First-principles data

- rearranged form of bare β-Si3N4(0001), after adsorbing 9.3 Cl per nm², reaction HCl(g) → Cl(surface) + 1/2 H2(g), 1.50 nm² cell: RPBE//r²SCAN+rVV10 (remark: not checked against measurements; a rebuilt layer, which a real surface needn't reach; its edge-sharing tetrahedra may be unusually reactive) mean energy of reaction for building up this coverage from zero -0.33 eV
- S-adsorbed Nb(110) (θ = 4.3 S/nm², initially adsorbate-free surface), reaction H2S(g) → S(surface) + H2(g), A = 0.92 nm² per surface cell: r²SCAN+rVV10 (remark: this method missed its lab check) mean energy of reaction for building up this coverage from zero -3.61 eV
- (010)-oriented NiSi (Pnma axes, b shortest) with 21.3 oxygen atoms per square nanometer adsorbed on its previously bare surface, reaction H2O(g) → O(surface) + H2(g), A = 1.13 nm² per surface cell: r²SCAN+rVV10 (remark: not checked against measurements; a rebuilt layer, which a real surface needn't reach; the starting surface has a lower form) mean energy of reaction for building up this coverage from zero -1.55 eV
- S-adsorbed Ag(111) (θ = 6.9 S/nm², initially adsorbate-free surface), reaction S(g) → S(surface), A = 0.86 nm² per surface cell: RPBE//r²SCAN+rVV10 (remark: r2SCAN+rVV10 missed its lab check; a rebuilt layer, which a real surface needn't reach) mean energy of reaction for building up this coverage from zero -3.09 eV
- initially bare Pd(111), after adsorbing 15.3 Br per nm², reaction HBr(g) → Br(surface) + 1/2 H2(g), 0.79 nm² cell: RPBE//r²SCAN+rVV10 (remark: r2SCAN+rVV10 missed its lab check; a rebuilt layer, which a real surface needn't reach; its electronic state is in doubt; r2SCAN+rVV10's magnetism here may be an artefact) mean energy of reaction for building up this coverage from zero -0.09 eV
- Br-adsorbed Cu(111) (θ = 18.2 Br/nm², initially adsorbate-free surface), reaction 1/2 Br2(g) → Br(surface), A = 0.66 nm² per surface cell: RPBE//r²SCAN+rVV10 (remark: r2SCAN+rVV10 missed its lab check; a lower structure may exist; a rebuilt layer, which a real surface needn't reach) mean energy of reaction for building up this coverage from zero -0.55 eV, average reaction energy from 13.7 per nm² to this coverage 0.20 eV
- H-passivated Ge(110) slab, one H per top Ge atom, with 1.5 H per square nanometre adsorbed on it, reaction 1/2 H2(g) → H(surface), A = 1.36 nm² per surface cell: HSE06//r²SCAN+rVV10 (remark: r2SCAN+rVV10 missed its lab check on metals; a rebuilt layer, which a real surface needn't reach) mean energy of reaction for building up this coverage from zero 0.30 eV
- initially bare CoSi2(111), ending in a Si-Co-Si trilayer, after adsorbing 0.9 O per nm², reaction O(g) → O(surface), 1.10 nm² cell: r²SCAN+rVV10 (remark: not checked against measurements) mean energy of reaction for building up this coverage from zero -5.55 eV
- initially bare Mo(100), after adsorbing 5.1 H per nm², reaction 1/2 H2(g) → H(surface), 0.79 nm² cell: r²SCAN+rVV10 (remark: this method missed its lab check; a rebuilt layer, which a real surface needn't reach; r2SCAN+rVV10's magnetism here may be an artefact) mean energy of reaction for building up this coverage from zero -0.74 eV, average reaction energy from 2.5 per nm² to this coverage -0.62 eV
- N-adsorbed W(110) (θ = 14.2 N/nm², initially adsorbate-free surface), reaction 1/2 N2(g) → N(surface), A = 0.85 nm² per surface cell: rev-vdW-DF2//r²SCAN+rVV10 (remark: r2SCAN+rVV10 missed its lab check; a rebuilt layer, which a real surface needn't reach) mean energy of reaction for building up this coverage from zero -1.42 eV, average reaction energy from 10.6 per nm² to this coverage -0.78 eV
- rearranged hydroxylated hexagonal La2O3(0001) surface with OH groups, after substitution of Cl for 5.0 OH per nm², reaction OH(surface) + HCl(g) → Cl(surface) + H2O(g), A = 1.20 nm² per surface cell: RPBE//r²SCAN+rVV10 (remark: not checked against measurements; a rebuilt layer, which a real surface needn't reach) average reaction energy from 2.5 per nm² to this coverage -0.62 eV
- initially bare (1-102) surface of α-Al2O3 after O → 2 Br exchange at 6.6 O sites per nm², reaction O(surface) + 2 HBr(g) → 2 Br(surface) + H2O(g), A = 1.22 nm² per surface cell: HSE06//r²SCAN+rVV10 (remark: not checked against measurements; a rebuilt layer, which a real surface needn't reach) mean energy of reaction for building up this coverage from zero -0.32 eV, average reaction energy from 4.1 per nm² to this coverage 0.41 eV